Computed values

DFT (r2SCAN) run on Ga on GaP(110) finished: interface energy = 0.822 J/m²
DFT (r2SCAN) run on Sr/InAs(001) contact finished: interface energy = -3.70 J/m²
DFT (r2SCAN) run on ZrB2/Ga2AsP(110) contact finished: interface energy = 1.37 J/m²
DFT (r2SCAN) run on In/InAlP2(110) contact finished: interface energy = 0.410 J/m²